Calculated properties

| crystal | space group | functional | remark | formation energy per atom [eV atom⁻¹] |
|---|---|---|---|---|
| Nb4ZnC2S | P-6m2 | SG4 | - | -0.70 |
| LaPdAsF | P4/nmm | r2SCAN+SOC | doubtful: it includes the strain energy of another functional's geometry | -2.19 |